crystal, symmetry, system, observed, functional, remark, result
AgMg2Sr(010) slab, Cmcm, Sr termination above 2 Mg, -, DFT-r2SCAN, -, outward relaxation of surface Sr atoms relative to the slab center -0.07 Å
RhS3Sb, Pnma, "antimony-on-rhodium antisite, in the growth that favours it most", -, r2SCAN with HSE06 band edges, -, "formation energy (charge +2, Fermi level at VBM) -0.62 eV"
brannerite-type ZnV2O6, C2/m, "Cl on O's site, site 4i at 0.35 0 0.89", -, r2SCAN with HSE06 band edges, -, FWHM at room temperature of the luminescence from hole capture by a centre of charge 0 0.48 eV
GeRb2S3, C2/m, "missing sulfur atom, site 4i at 0.39 0 0.59, in the growth that favours it most", -, r2SCAN+rVV10 with HSE06 band edges, further charges may be stable, "formation energy (charge +2, Fermi level at VBM) -0.65 eV; formation energy (charge +1, Fermi level at VBM) -0.25 eV; formation energy (charge 0, Fermi level at VBM) 0.72 eV"
Sr2CuFeO3S, P4/nmm, "(101) surface, ending in O over Fe", -, DFT-r2SCAN, -, outward relaxation of surface O atoms relative to the slab center 0.05 Å
tin dioxide, P42/mnm, "interstitial arsenic (As(i)) diffusion, rutile, q=+5", -, DFT-r2SCAN, -, migration barrier height along [0 0 1] 0.94 eV; upper limit of the migration energy for three-dimensional diffusion 1.83 eV
2H-tin disulfide, -, "nitrogen replacing sulfur, in the growth that favours it most", -, r2SCAN+rVV10 with HSE06 band edges, -, "formation energy (charge +2, Fermi level at VBM) 1.79 eV; formation energy (charge 0, Fermi level at VBM) 3.20 eV; formation energy (charge -1, Fermi level at VBM) 4.55 eV"
InS3Sc, Cmc21, -, -, DFT-HSE06, -, calculated monolayer band gap 3.08 eV
praseodymium gallate(001) slab, Pnma, "2 O termination above O, from the bulk band edges", -, DFT-HSE06, 4f levels left out, ionization energy 7.40 eV
O6SbScTi, P-31c, niobium replacing titanium, -, r2SCAN with HSE06 band edges, -, FWHM at room temperature of the luminescence from hole capture by a centre of charge 0 0.62 eV
La326, I4/mmm, -, -, DFT-r2SCAN, -, magnetization M 0.00 μ_B/atom
GaSi23(100) slab, Pm-3n, 6 Si (out of GaSi6) termination above 2 Si, -, DFT-r2SCAN, -, WF 4.80 eV
B2 CoFe, -, dilute Ag solute, -, DFT-r2SCAN, it replaces Fe; with a chemical potential of -0.43 eV for the replaced atom, enthalpy of solution from the pure element 1.46 eV
LiNbO3-type magnesium titanate, R3c, missing oxygen atom, -, r2SCAN with HSE06 band edges, further charges may be stable, "zero-phonon energy for hole capture at a centre of charge +1 3.64 eV; relaxation energy for hole capture in charge state +1 0.98 eV; ⟨ħω⟩ (h⁺ capture, initial q = +1) 64 meV; Huang–Rhys factor (lower bound) for hole capture in the +1 charge state 15.3; classical nonradiative hole-trapping barrier (defect charge +1 before capture) 1.79 eV; vertical emission energy for radiative hole capture by the +1 state 2.66 eV"
alpha-alumina, -, germanium–carbon complex (Ge(Al)–C(Al)), -, DFT-HSE06, C_Al–Ge_Al(-3) has rearranged away from the named sites; the host may rearrange around C_Al–Ge_Al(-3); the host may rearrange around C_Al(-2), "E_bind (C(Al) (q = -2) + Ge(Al) (q = -1) -> (C(Al)-Ge(Al)) (q = -3), positive means attraction) 1.86 eV"
sulvanite-type copper tantalum sulfide, P-43m, "fluorine replacing sulfur, in the growth that favours it most", -, r2SCAN with HSE06 band edges, -, "formation energy (charge +1, Fermi level at VBM) 0.52 eV; formation energy (charge 0, Fermi level at VBM) 2.53 eV; formation energy (charge -1, Fermi level at VBM) 5.07 eV"
Al4GeRu5(101) slab, P4/mmm, RuAl termination above RuAl and RuGe, -, DFT-r2SCAN, -, surface energy per unit area 2.62 J/m²
O5TaV, P21/c, "tungsten replacing tantalum, site 4e at 0.06 0.25 0.36", -, r2SCAN with HSE06 band edges, further charges may be stable, number of singly occupied orbitals in the +1 charge state 0.00; number of singly occupied orbitals in the 0 charge state 1
Gd0.5Y0.5VO4, I41/amd, random alloy, -, DFT-r2SCAN, -, average volume per atom 13.5 Å^3/atom
NaCl-type barium telluride(110) slab, -, "half a plane of BaTe termination above BaTe, from the bulk band edges", "BaTe (cubic, Fm-3m): electron affinity = 1.43 eV (298 K)", DFT-HSE06, -, EA 2.50 eV
yttrium scandate, Ibca, "fluorine replacing oxygen, site 16f at 0.11 0.15 0.87", -, r2SCAN with HSE06 band edges, -, FWHM at room temperature of the luminescence from hole capture by a centre of charge 0 0.68 eV
Ag2Ga2Se3Te(110) slab, C2, "Ag termination above Se, from the bulk band edges", -, r2SCAN+rVV10, -, ionization energy 5.22 eV
Cu2SiTe3, Cc, "(11-1) surface, ending in 2 Cu over Te, from the bulk band edges", -, DFT-HSE06, -, EA 4.19 eV
C7Y4, P21/c, -, -, r2SCAN with HSE06 band edges, -, p-type pinning level above the valence band edge 0.44 eV; n-type doping limit (E_CBM − EF) -0.54 eV